Calculated properties

ordered Sn₀.₇₅Ge₀.₂₅Se (space group No. 6)
functional: r2SCAN+rVV10
formation energy per atom: -0.40 eV/atom

SnGe3Te4 (space group R3m)
functional: PET-MAD-S 1.6 (machine-learned potential)
ω_max(Γ) of the simulation cell: 143.0 cm-1
E_mix (ref. GeTe and SnTe, both R3m): 16.75 meV/atom

GaMg₂AgO₄ (space group No. 121), shear strain of +1.12% between the [001] and [100] directions
functional: HSE06
softest optical mode frequency at q = 0 (negative if unstable): 90.59 cm-1

Al₃BN₂P₂ (space group No. 115), (001)-plane biaxial strain: +0.8%
functional: PET-OMat-S+D3(BJ) (machine-learned potential)
remark: without LO-TO splitting
ω_max(Γ): 711 cm-1

Ga₂Ti₃Zr₃P (space group No. 189)
functional: r2SCAN+SOC
formation energy per atom: -0.83 eV/atom

Sb₂Te₂O₇ (space group No. 12)
functional: PBEsol
remark: without LO-TO splitting
ω_max(Γ): 701 cm-1

NbHfWO₆ (space group No. 149)
functional: PBEsol
mean atomic volume: 11.4 A^3/atom

Zn₂La₃ (space group No. 139)
functional: MACE-MPA-0 (machine-learned potential)
B0: 36 GPa